Computed values

compound	space group	theory	result
LuTiBi	#139	r²SCAN	bulk modulus B0 69 GPa
Fe3Cl8	#1	r²SCAN	E_f -1.08 eV atom⁻¹
Ba3Ca3GaBi2F	#38	r2SCAN+rVV10	atomic volume 34.0 A^3/atom
HfTaCo4Al2	R-3m	r²SCAN	total magnetic moment per atom 0.38 μB per atom
TbIrBi	#186	r²SCAN	atomic volume 23.1 A^3/atom
Ga3Al3O6N2	#166	r²SCAN	total magnetic moment per atom 0.00 μB per atom
KAuCO3	Cmmm	HSE06+D3	theoretical bandgap 1.69 eV
Cs3Sn3SiCl13	#147	HSEsol	total magnetic moment per atom 0.00 μB per atom